{"compound": "TiCuZnAl", "space_group": "Pmmm", "method": "PET-OMAD-S (machine-learned potential)", "formation energy from the elements [eV per atom]": -0.26}
{"compound": "AgSn2Sb", "space_group": "R3m", "method": "HSE06", "formation energy from the elements [eV per atom]": 0.16}
{"compound": "tetragonal CoTa₂W₂", "space_group": "I4/mmm, no. 139", "method": "r2SCAN+rVV10", "remark": "not the ground state", "formation energy from the elements [eV per atom]": -0.10}
{"compound": "tetragonal CrCuGa₂Rh₄", "space_group": "P4/mmm, no. 123", "method": "PET-OMat-S (machine-learned potential)", "formation energy from the elements [eV per atom]": -0.39}
{"compound": "rhombohedral IrTi₃Zr₂", "space_group": "R-3m, no. 166", "method": "HSE06", "formation energy from the elements [eV per atom]": -0.48}
{"compound": "MoRh2", "space_group": "P63/mmc", "method": "LDA", "formation energy from the elements [eV per atom]": -0.05}
{"compound": "tetragonal As₄Cd₂SiSn", "space_group": "I-42m, no. 121", "method": "HSE06", "formation energy from the elements [eV per atom]": -0.16}
{"compound": "hexagonal GaNbPd", "space_group": "P-6m2, no. 187", "method": "RPA@r2SCAN", "formation energy from the elements [eV per atom]": -0.48}
{"compound": "orthorhombic Ca₂SSe₂Sn", "space_group": "Imm2, no. 44", "method": "MACE-MPA-0 (machine-learned potential)", "formation energy from the elements [eV per atom]": -1.49}
{"compound": "tetragonal BaIn₂Sr", "space_group": "P4/mmm, no. 123", "method": "HSE06", "remark": "doubtful: it includes the strain energy of another functional's geometry", "formation energy from the elements [eV per atom]": -0.47}
{"compound": "rhombohedral barium digermanide", "space_group": "R-3m, no. 166", "method": "HSE06", "remark": "doubtful: it includes the strain energy of another functional's geometry", "formation energy from the elements [eV per atom]": -0.45}
{"compound": "tetragonal CuY₃Zn₂", "space_group": "P4/mmm, no. 123", "method": "PBEsol", "formation energy from the elements [eV per atom]": -0.31}
{"compound": "AgZnPO4", "space_group": "I-4", "method": "PBEsol", "formation energy from the elements [eV per atom]": -1.66}
{"compound": "NbNi4", "space_group": "I4/m", "method": "MS1", "formation energy from the elements [eV per atom]": -0.17}
{"compound": "monoclinic CoMg₃Ni₂Pt₆", "space_group": "C2/m, no. 12", "method": "r²SCAN", "formation energy from the elements [eV per atom]": -0.50}
{"compound": "Cs2SnCl2I2", "space_group": "I4/mmm", "method": "PBEsol", "formation energy from the elements [eV per atom]": -1.49}